Computed values

F-covered cubic TaN(100) at a coverage of 10.4 F atoms/nm², starting from the clean surface, removal of one surface atom as TaF5(g), cell area 0.77 nm²
functional: r²SCAN+rVV10
remark: not checked against measurements; an upper bound; r2SCAN+rVV10's magnetism here may be an artefact; the starting surface has a lower form
energy of removal at the most favourable site found, using surface ligands where any are needed: 3.76 eV

clean GaAs(110) surface after uptake of 13.3 F atoms/nm², removal of one surface atom as AsF3(g), cell area 1.35 nm²
functional: HSE06//r²SCAN+rVV10
remark: not checked against measurements; a rebuilt layer, which a real surface needn't reach; an upper bound
energy of removal at the most favourable site found, using surface ligands where any are needed: 3.07 eV